First-principles data

Crystal; Case; Method; Remark; r‡(O-O), bond cleaved in the reaction [Å]; Lower bound on the imaginary frequency of the transition state [cm^-1]
Si0.5Ge0.5(100)-(2×1), with one H on each dimer atom; etch step H2O2(g) → H2O (near the surface, with no covalent bond to it) + O (on its neighbour Si and a further Si), with the surface's Si-Si parted (the first reaction of H2O2 near the Ge-Si back bond of (*Si)2(*SiH)GeH), near the site: one Si atom starts bonded to Si at 2.35, Ge at 2.38, Ge at 2.40, Ge at 2.41 Å, 1.22 nm² cell; r2SCAN+rVV10; one random arrangement of the alloy; 1.70; 385